Sc₈Ru₂Al [Imm2, #44], 99Ru Mössbauer spectrum / r2SCAN / Ru Mössbauer shift δ (w.r.t. Ru metal) 0.16 mm/s / quadrupolar coupling constant at the Ru nucleus 0.60 mm/s / zz component of the Ru electric-field-gradient tensor in its principal axis system 7.77 ×10²¹ V/m² / electric field gradient asymmetry η at the ruthenium nucleus 0.70
full-Heusler Ru₂TaAl, 99Ru Mössbauer spectrum / r2SCAN / Ru Mössbauer shift δ (w.r.t. Ru metal) -0.27 mm/s / quadrupolar coupling constant at the Ru nucleus 0.00 mm/s